First-principles data

Cu$_{4}$Ca$_{3}$Si$_{4}$ (Immm) by r2SCAN -> mean Bader basin volume (Ca) 13.5 Å³, mean Bader basin volume (Cu) 17.6 Å³, mean Bader basin volume (Si) 22.0 Å³
Y2Pd5Au (I4/mmm) by r2SCAN -> electrons per atom (filled shells, Y 4d) 2.0, band centre from the Fermi level (filled shells, Y 4d) -3.04 eV, electrons per atom (filled shells, Pd 4d) 9.3, band centre from the Fermi level (filled shells, Pd 4d) -2.81 eV, electrons per atom (filled shells, Au 5d) 9.6, band centre from the Fermi level (filled shells, Au 5d) -4.95 eV